Simulation summary

When a Mo atom (in F4Mo; bonded to 4 F, and to 2 Ta of the surface) of reacted MoF6 (split into F4Mo (on Ta) and 2 × F (on Ta)) on clean Ta(110) (coverage 0.81 × 10¹⁴ cm⁻²) is calculated with r²SCAN+rVV10 (remark: other products may be lower), the shortest Mo–F bond length is 2.03 Å, the longest Mo–F bond is 2.04 Å, the minimum Mo–Ta bond distance to the substrate is 2.57 Å, the maximum bond length r_max(Mo–Ta_surf) is 2.63 Å and the z − z(top heavy atom of the adsorbate-free surface) is 2.0 Å.